Simulation summary

r2SCAN+rVV10 predicts that one Ar atom in glassy Sc<sub>2</sub>O<sub>3</sub> (closest guest–host pair Ar···Sc at 2.52 Å, in one cell's bottleneck centred 1.19 Å from the nearest atom of the glass without the guest) (remark: not checked against measurements; a learned potential made the glass; bonds of the glass change; what the saddle joins is unconfirmed; a lower path may be missing; the top is approximate, as no saddle converged) has a permeation barrier (highest point on the lowest-barrier path through the glass, relative to the free gas) of 5.05 eV, an E<sub>TS</sub> − E<sub>min</sub> for diffusion (TS: highest point of the easiest path through the glass, min: lowest-energy site) of 3.54 eV and a change in the permeation barrier due to zero-point motion of 0.03 eV.
r2SCAN on r2SCAN+rVV10 geometries predicts that one N2 molecule in glassy ZrSiO<sub>4</sub> (at one cell's bottleneck, in a ring of 1 Zr, 6 Si and 7 O atoms, centred 1.69 Å from the nearest atom of the undisturbed glass, closest contact N to O 2.46 Å) (remark: not checked against measurements; a learned potential made the glass) has a permeation barrier (highest point on the lowest-barrier path through the glass, relative to the free gas) of 2.29 eV and an E<sub>TS</sub> − E<sub>min</sub> for diffusion (TS: highest point of the easiest path through the glass, min: lowest-energy site) of 2.20 eV.
rev-vdW-DF2 on r2SCAN+rVV10 geometries predicts that one Xe atom in glassy GeSe<sub>2</sub> (at one cell's bottleneck, in a ring of 10 Ge and 10 Se atoms, centred 2.48 Å from the nearest atom of the undisturbed glass, closest contact Xe to Se 3.20 Å) (remark: not checked against measurements; a learned potential made the glass; the top is approximate, as no saddle converged) has a permeation barrier (highest point on the lowest-barrier path through the glass, relative to the free gas) of 0.67 eV and an E<sub>TS</sub> − E<sub>min</sub> for diffusion (TS: highest point of the easiest path through the glass, min: lowest-energy site) of 0.86 eV.
r2SCAN+rVV10 gives one H2 molecule in glassy Na<sub>2</sub>Si<sub>2</sub>O<sub>5</sub> (at one cell's bottleneck, in a ring of 2 Na, 5 Si and 7 O atoms, centred 1.1 Å from the nearest atom of the undisturbed glass, closest contact H to O 2.15 Å) (remark: not checked against measurements; a learned potential made the glass; bonds of the glass change; one of the path's saddles is unconfirmed, so the barrier may be too low) a permeation barrier (highest point on the lowest-barrier path through the glass, relative to the free gas) of 0.42 eV, an E<sub>TS</sub> − E<sub>min</sub> for diffusion (TS: highest point of the easiest path through the glass, min: lowest-energy site) of 0.56 eV and a change in the permeation barrier due to zero-point motion of 0.12 eV.